- reaction SiH3CH3* → SiH2CH3* + H* on Si-terminated MnP-type RhSi(011) (axes b < a < c) precovered with 8.8 CH3 per nm², 1.58 nm² cell: harmonic transition-state theory on rev-vdW-DF2 (remark: this method missed its lab check on clean surfaces' barriers; the layer has a lower arrangement that the search missed; the barrier may be too high, as the path starts above the reactants' lowest state; counts from the reactant's rearranged layer; the top may be too high, as its layer is in a higher form than the reactant's; the search may have missed a lower arrangement of the layer) log10 γ (reaction probability per gas-phase collision with the surface, no blocking by the layer, 300 °C) -13.8